Simulation summary

* Hg₄BeSe₅ (I4̄), (001) biaxial strain, ε = -2%: vdW-DF2 wavenumber of the lowest-lying optical phonon at the Brillouin zone centre (negative if imaginary) 18.52 cm⁻¹
* SnAg₂BeS₄ (I4̄2m): r²SCAN wavenumber of the lowest-lying optical phonon at the Brillouin zone centre (negative if imaginary) 49.89 cm⁻¹
* ZnAs₂Te (R3m): rev-vdW-DF2 wavenumber of the lowest-lying optical phonon at the Brillouin zone centre (negative if imaginary) 49.10 cm⁻¹
* InLaSb₂Te₆ (Imm2): SevenNet-l3i5 (machine-learned potential) wavenumber of the lowest-lying optical phonon at the Brillouin zone centre (negative if imaginary) -65.50 cm⁻¹
* Ba₂SiS₄ (P2₁/m): r²SCAN wavenumber of the lowest-lying optical phonon at the Brillouin zone centre (negative if imaginary) 58.07 cm⁻¹
* wolframite-type WMgO₄ (P2/c), (001) biaxial strain, ε = +1%: HSE06 wavenumber of the lowest-lying optical phonon at the Brillouin zone centre (negative if imaginary) 93.62 cm⁻¹
* Sn3Si5GeC3 (Cm), -1.5% biaxial strain in the (001) plane: PBEsol wavenumber of the lowest-lying optical phonon at the Brillouin zone centre (negative if imaginary) 93.93 cm⁻¹
* baddeleyite-type TiO₂: PBEsol wavenumber of the lowest-lying optical phonon at the Brillouin zone centre (negative if imaginary) 137.4 cm⁻¹, relative permittivity ε_r (electronic contribution, averaged over directions) 7.642, orientationally averaged refractive index in the long-wavelength limit 2.764 [experiment: TiO2 (phase not stated): refractive index = 2.49 (at 760 nm); TiO2 (rutile, P42/mnm): electronic permittivity = 7.33 (low temperature)]
* ordered Rb₀.₆Na₀.₄I (Immm): r²SCAN wavenumber of the lowest-lying optical phonon at the Brillouin zone centre (negative if imaginary) 17.98 cm⁻¹, relative permittivity ε_r (electronic contribution, averaged over directions) 2.930, orientationally averaged refractive index in the long-wavelength limit 1.712
* BiAlZn₂O₆ (R3), (112̄0) in-plane biaxial strain of -3%, no out-of-plane cell relaxation: PBEsol wavenumber of the lowest-lying optical phonon at the Brillouin zone centre (negative if imaginary) 136.0 cm⁻¹
* Mg₂SrH₆ (P3̄1m), (112̄0) biaxial strain, ε = -2.25%: HSE06 wavenumber of the lowest-lying optical phonon at the Brillouin zone centre (negative if imaginary) 88.42 cm⁻¹
* V₃TiC₂N₂ (I4/mmm): PBEsol wavenumber of the lowest-lying optical phonon at the Brillouin zone centre (negative if imaginary) 196.9 cm⁻¹
* wurtzite InP, [112̄0]–[0001] shear strain: +1.5%: PBEsol wavenumber of the lowest-lying optical phonon at the Brillouin zone centre (negative if imaginary) 50.20 cm⁻¹
* ordered Cd₀.₄Zn₀.₆S₀.₆Se₀.₄ (Imm2), (010) biaxial strain, ε = +3%: r²SCAN wavenumber of the lowest-lying optical phonon at the Brillouin zone centre (negative if imaginary) 43.95 cm⁻¹, relative permittivity ε_r (electronic contribution, averaged over directions) 5.965, orientationally averaged refractive index in the long-wavelength limit 2.442
* PtTe5 (P2/m), +3.38% shear strain between [010] and [100]: PBEsol wavenumber of the lowest-lying optical phonon at the Brillouin zone centre (negative if imaginary) 52.50 cm⁻¹
* Ni2SiO4 (Fd-3m), +1.6% biaxial strain in the (110) plane, other dimensions held: SevenNet-0 (machine-learned potential) wavenumber of the lowest-lying optical phonon at the Brillouin zone centre (negative if imaginary) 116.2 cm⁻¹
* CoIrMoW (Pmmm), (001) in-plane biaxial strain of +2.4%, no out-of-plane cell relaxation: PET-OMat-S (machine-learned potential) wavenumber of the lowest-lying optical phonon at the Brillouin zone centre (negative if imaginary) 102.7 cm⁻¹
* PbSn₂Si₅ (P4̄2m), constrained to the Sn₂GeSi₅ lattice: PBEsol wavenumber of the lowest-lying optical phonon at the Brillouin zone centre (negative if imaginary) 33.89 cm⁻¹
* GeSeTe (C2/m): rev-vdW-DF2 wavenumber of the lowest-lying optical phonon at the Brillouin zone centre (negative if imaginary) 46.49 cm⁻¹
* C49 HfSi₂ (Cmcm), (010) in-plane biaxial strain of +1.5%, no out-of-plane cell relaxation: HSE06 wavenumber of the lowest-lying optical phonon at the Brillouin zone centre (negative if imaginary) 101.0 cm⁻¹
* Al₄MgAs₄Se (R3m): PBEsol wavenumber of the lowest-lying optical phonon at the Brillouin zone centre (negative if imaginary) 37.99 cm⁻¹, relative permittivity ε_r (electronic contribution, averaged over directions) 8.576, orientationally averaged refractive index in the long-wavelength limit 2.929
* LaBaNO (R3m), (101̄0) biaxial strain, ε = +1%: HSE06 wavenumber of the lowest-lying optical phonon at the Brillouin zone centre (negative if imaginary) 53.59 cm⁻¹
* ordered PbS₀.₅Se₀.₂₅Te₀.₂₅ (R3m): MACE-MPA-0 (machine-learned potential) wavenumber of the lowest-lying optical phonon at the Brillouin zone centre (negative if imaginary) 10.16 cm⁻¹
* ordered CuAlSe₀.₅S₁.₅ (C2), +2% axial strain along [010] at fixed cross-section: HSE06 wavenumber of the lowest-lying optical phonon at the Brillouin zone centre (negative if imaginary) 73.84 cm⁻¹